Task: estimate the HSE06 result for substitutional Cl on the O site in the TaN(001)/m-HfO₂(001)/TaN(001) metal–insulator–metal stack (2.2 Å from the electrode's outer plane at interface 1, at a site bonded to 2 Hf + 1 Ta, 7.5×10¹³ per cm²) (remark: one site in one model).
Answer: defect-to-electrode electron transfer (Bader charge analysis) 0.27 and charge state of the Cl atom by Bader charge partitioning -0.76 e

Task: estimate the HSE06 result for H on O's site in a stack of amorphous HfO2 between W(110) electrodes with 6.2 more O per nm² (1.3 Å from the electrode's outer plane at interface 1, at a site bonded to 1 Hf + 2 W, 8.8×10¹³ per cm²) (remark: one site in one model).
Answer: defect-to-electrode electron transfer (Bader charge analysis) 0.57 and charge state of the H atom by Bader charge partitioning -0.54 e

Task: estimate the PBEsol result for H interstitial in an Ru(0001)/amorphous HfO₂/Ru(0001) stack (1.1 Å from the electrode's outer plane at interface 1, 10.5×10¹³ per cm²) (remark: one site in one model).
Answer: defect-to-electrode electron transfer (Bader charge analysis) -0.19 and charge state of the H atom by Bader charge partitioning -0.21 e

Task: estimate the r²SCAN result for interstitial B in a stack of amorphous HfO2 between TiN(001) electrodes with 5.2 more O per nm² (2.4 Å from the electrode's outer plane at interface 1, 8.6×10¹³ per cm²) (remark: one site in one model).
Answer: defect-to-electrode electron transfer (Bader charge analysis) 1.18, distance from the B atom to its nearest bonded neighbour, O 1.36 Å and charge state of the B atom by Bader charge partitioning 2.42 e

Task: estimate the HSE06 result for an interstitial F atom in a stack of orthorhombic Hf₀.₅Zr₀.₅O₂ sandwiched between W(001) electrodes (1.9 Å from the electrode's outer plane at interface 1, 7.5×10¹³ per cm²) (remark: one site in one model).
Answer: defect-to-electrode electron transfer (Bader charge analysis) -0.53 and charge state of the F atom by Bader charge partitioning -0.84 e

Q: What does LAK give for interstitial O in a stack of amorphous Al2O3 between Ru(0001) electrodes (1.4 Å from the electrode's outer plane at interface 2, 10.5×10¹³ per cm²) (remark: one site in one model)?
A: The defect-to-electrode electron transfer (Bader charge analysis) is -1.07 and the charge state of the O atom by Bader charge partitioning is -1.37 e.

Q: What does r²SCAN give for an O vacancy in a stack of amorphous HfO2 between Pt(111) electrodes (5.2 Å from the electrode's outer plane at interface 2, in the amorphous HfO2, at a site bonded to 4 Hf, 9.9×10¹³ per cm²) (remark: one site in one model)?
A: The defect-to-electrode electron transfer (Bader charge analysis) is 0.88 and the shortest distance between Hf atoms across the vacancy is 3.27 Å.

Task: estimate the PBEsol result for Y on Hf's site in a stack of monoclinic HfO2(001) between Ti3AlC(001) electrodes (2.9 Å from the electrode's outer plane at interface 1, at a site bonded to 6 O, 7.5×10¹³ per cm²) (remark: one site in one model).
Answer: defect-to-electrode electron transfer (Bader charge analysis) -0.10 and charge state of the Y atom by Bader charge partitioning 2.09 e

Q: What does r²SCAN give for an O vacancy in a stack of monoclinic HfO₂(001) sandwiched between TaC(001) electrodes (2.1 Å from the electrode's outer plane at interface 1, at a site bonded to 2 Hf + 1 Ta, 7.5×10¹³ per cm²) (remark: one site in one model; includes another atom's leaving its site)?
A: The defect-to-electrode electron transfer (Bader charge analysis) is 0.65 and the separation of the closest Hf–Ta pair of neighbours across the vacancy is 3.16 Å.

Q: What does PBEsol give for the C-for-O substitution in a metal-insulator-metal structure of orthorhombic Hf₀.₅Zr₀.₅O₂ with TiN(111) contacts (1.4 Å from the electrode's outer plane at interface 1, at a site bonded to 3 Ti + 1 Zr, 6.3×10¹³ per cm²) (remark: one site in one model; the defect moves or rebonds away from this site)?
A: The defect-to-electrode electron transfer (Bader charge analysis) is -0.17 and the charge state of the C atom by Bader charge partitioning is -1.89 e.

Task: estimate the r²SCAN result for O vacancy in amorphous Al₂O₃ stack with Mo(110) electrodes (3.7 Å from the electrode's outer plane at interface 1, in the amorphous Al2O3, at a site bonded to 3 Al, 8.9×10¹³ per cm²) (remark: one site in one model).
Answer: defect-to-electrode electron transfer (Bader charge analysis) 0.84 and shortest distance between Al atoms across the vacancy 3.35 Å

Task: estimate the PBEsol result for interstitial O in a TiN(001)/a-ZrO₂/TiN(001) stack (2.0 Å from the electrode's outer plane at interface 2, 8.6×10¹³ per cm²) (remark: one site in one model; the defect moves or rebonds away from this site).
Answer: defect-to-electrode electron transfer (Bader charge analysis) -0.19 and charge state of the O atom by Bader charge partitioning -1.27 e

Task: estimate the LAK result for interstitial H in a stack of monoclinic HfO2(010) between Mo(110) electrodes with 5.6 more O per nm² (1.6 Å from the electrode's outer plane at interface 1, 9.4×10¹³ per cm²) (remark: one site in one model).
Answer: defect-to-electrode electron transfer (Bader charge analysis) -0.34 and charge state of the H atom by Bader charge partitioning -0.54 e

Task: estimate the HSE06 result for V_O in TaN(001)/a-SiO₂/TaN(001) with 4.0 additional O/nm² (2.2 Å from the electrode's outer plane at interface 1, at a site bonded to 1 Si + 1 Ta, 8.0×10¹³ per cm²) (remark: one site in one model).
Answer: defect-to-electrode electron transfer (Bader charge analysis) 0.27

Q: What does HSE06 give for F on O's site in a stack of amorphous HfO2 and amorphous SiO2 between TiN(001) electrodes with 1.7 more O per nm² (2.1 Å from the electrode's outer plane at interface 1 (with the amorphous HfO2), at a site bonded to 2 Hf + 1 Ti, 8.6×10¹³ per cm²) (remark: one site in one model)?
A: The defect-to-electrode electron transfer (Bader charge analysis) is 0.47 and the charge state of the F atom by Bader charge partitioning is -0.81 e.

Q: What does r²SCAN give for V_O in a TiN(001)/a-Al₂O₃/TiN(001) stack (5.3 Å from the electrode's outer plane at interface 2, in the amorphous Al2O3, at a site bonded to 3 Al, 8.6×10¹³ per cm²) (remark: one site in one model; unstable Bader basins)?
A: The defect-to-electrode electron transfer (Bader charge analysis) is -0.02.